Simulation summary

r2SCAN+rVV10 predicts that a bilayer of H-WSeTe (Te-W-Se from the bottom) on H-WSeTe (Se-W-Te from the bottom) in AbA AcA stacking (stacking order: bottom → top, anions: uppercase) (remark: not checked against measurements) has an energy relative to AbA BaB stacking of 83.21 meV per unit cell and an interlayer spacing between the facing atomic planes of 4.250 Å.
r2SCAN+rVV10 gives a bilayer of H-MoSTe (S-Mo-Te from the bottom) in AbA CbC stacking (sites lettered from the bottom, anions in capitals) (remark: not checked against measurements; rough, as the gap is nearly or fully closed) an energy relative to AbA BaB stacking of 22.36 meV per unit cell, an electrostatic potential step (vacuum above minus below) of 2596.9 mV and an electron transfer from the lower layer to the upper of 12.44 ×10¹² cm⁻².
r2SCAN+rVV10 predicts that a bilayer of H-WSTe (S-W-Te from the bottom) on H-WSTe (Te-W-S from the bottom) in AbA AcA stacking (stacking order: bottom → top, anions: uppercase) (remark: not checked against measurements) has an energy relative to AbA BaB stacking of 73.89 meV per unit cell and an interlayer spacing between the facing atomic planes of 3.658 Å.